Calculated properties

| crystal | symmetry | method | volume [Å³/atom] |
|---|---|---|---|
| FeB-type HfB | - | DFT-r2SCAN | 13 |
| rhombohedral In3Te2 | R-3m | DFT-r2SCAN | 37 |